1. formation of SiI2* and dmap* from SiI2OCH(CH2N(CH3)2)(CH3)* on the Ni-terminated (100) facet of δ-Ni2Si (indexed with b < a < c), dmap: 1-dimethylamino-2-propoxide: rev-vdW-DF2 (remark: not checked against measurements; a bond is so stretched that an adsorbate may be little more than its pieces) ΔEr (each adsorbed species calculated separately) 0.18 eV
2. amorphous Si3N4 with 4.3 NH2 and 4.3 NH per nm², reaction N-H* + RuCpEt(CO)2 → N-RuEt(CO)2* + CpH (RuCpEt(CO)2 = dicarbonyl(cyclopentadienyl)(ethyl)ruthenium) at a full inhibitor layer of acetylacetone (enol) (bound by Hacac + NH2* → C5H7O2* + NH3; 3.4 per nm²), less one molecule per cell,, 1.16 nm² cell: ωB97M-V//r2SCAN+rVV10 (remark: not checked against measurements; its edge-sharing tetrahedra may be unusually reactive; one patch of a glass that a learned potential made; the separated products may be too high; the slab has a lower form) net reaction energy with reactants and products at infinite separation 1.91 eV
3. the reaction SiOC(CH3)(CHC(CH3)(O))* → acac* + Si* on Ni/Si-terminated NiSi(010) (axes b < a < c), acac: acetylacetonate: RPBE//rev-vdW-DF2 (remark: not checked against measurements) ΔEr (each adsorbed species calculated separately) -0.30 eV
4. reaction Al(iPr-amd)I2* → AlI2* + iPr-amd* on Al-terminated θ-CuAl2(001), iPr-amd: N,N'-diisopropylacetamidinate: RPBE//rev-vdW-DF2 (remark: this method puts whole depositions too far uphill) ΔEr (each adsorbed species calculated separately) -1.21 eV
5. amorphous WO3, OH coverage 4.1 nm⁻² (native WOx model), reaction pyridine → C5H4N* + H* (by C-H scission), 1.46 nm² cell: r2SCAN+rVV10 (remark: not checked against measurements; one patch of a glass that a learned potential made) reaction energy with the products still adsorbed, referenced to the separated reactants 0.41 eV
6. amorphous organosilicate dielectric (SiCOH) with a CH2 bridge fraction of 0.25 (model composition Si32C16O48H32), reaction Si-O + NH3 → Si-NH2 + H-O of one molecule with one Si-O bond, mean over 3 typical bonds: rev-vdW-DF2 on r2SCAN+rVV10 geometries (remark: the same calculation in r2SCAN+rVV10 missed its lab check on reaction energies; the glass is a bond-switching model) reaction energy relative to the gas-phase molecule and the pristine glass (negative = exothermic) 1.22 eV
7. Mo(acac)2(ad) → Mo(CH3C(O)CC(CH3)O)(acac)(ad) + H(ad) on the (110) face of molybdenum, acac: acetylacetonate: optB88-vdW//rev-vdW-DF2 (remark: this method puts whole depositions too far uphill) ΔEr (each adsorbed species calculated separately) -0.62 eV
8. α-cristobalite SiO2(101) at a hydroxyl coverage of 4.9 nm⁻² (one OH per silanol Si), reaction O-SiHCl2* + H → O-SiCl2* + H2 (hydrogen abstraction by a radical; following O-H* + SiHCl3 → O-SiHCl2* + HCl; the grafted Si is bonded to one O of the surface), 1.63 nm² cell: HSE06-D3(BJ)//r2SCAN+rVV10 (remark: not checked against measurements) reaction energy after byproduct desorption, relative to the separated reactants -0.49 eV, relative energy of the adsorbed product state before desorption (separated reactants = 0) -0.58 eV, energy required to desorb the gaseous product 0.09 eV
9. pristine Ru(0001) surface, reaction Et* → CH2=CH2* + H* (ligand's decomposition on a metal; following C2H6 → Et* + H), 1.01 nm² cell: RPBE//r2SCAN+rVV10 (remark: not checked against measurements) reaction energy (negative = exothermic) 0.00 eV, reaction energy for forming the product at the most favorable site found -0.18 eV
10. pristine Cu(111), reaction [C12H28NSi]* + Hf(NMe2)4 → NMe2* + [C12H28NSi]Hf(NMe2)3* (Hf(NMe2)4 = tetrakis(dimethylamido)hafnium) at a full inhibitor layer of (dimethylamino)dimethyl(octyl)silane (bound by SiMe2(nOct)(NMe2) → SiC12H28N* + ½ H2; 1.3 per nm²), 1.48 nm² cell: optB88-vdW//r2SCAN+rVV10 (remark: not checked against measurements) reaction energy with the products still adsorbed, referenced to the separated reactants 0.17 eV
11. the reaction Ir(CH3C(O)CC(CH3)O)(acac)* → Ir(acac)* + CH3C(O)CC(CH3)O* on Ir(211), acac: acetylacetonate: rev-vdW-DF2 (remark: this method puts whole depositions too far uphill) ΔEr (each adsorbed species calculated separately) -0.26 eV
12. bare (001) face of TiSi2 in the C54 structure (Strukturbericht notation), reaction Ru(tmm)(CO)3 → Ru(tmm)(CO)2* + CO* (Ru(tmm)(CO)3 = tricarbonyl(trimethylenemethane)ruthenium) at a full inhibitor layer of trimethoxy(propyl)silane (bound by Si(nPr)(OMe)3 → SiC5H13O2* + CH3O*; 1.3 per nm²), 1.57 nm² cell: rev-vdW-DF2//r2SCAN+rVV10 (remark: not checked against measurements; the inhibitors move aside, over an unknown barrier; the slab has a lower form) reaction energy with the products still adsorbed, referenced to the separated reactants -1.14 eV